Calculated properties

DFT (r2SCAN) predicts that an In atom (bonded to 6 O at 2.09 to 2.41 Å) in amorphous InGaZnO4 with a low mass density of 5.24 g cm⁻³ (melt-quench model no. 7, without defects) (remark: such values missed their lab check, which had only other elements; a learned potential made the glass) has a C_Q(¹¹⁵In) of -213 MHz and an asymmetry ηQ of the quadrupole coupling tensor of 0.47.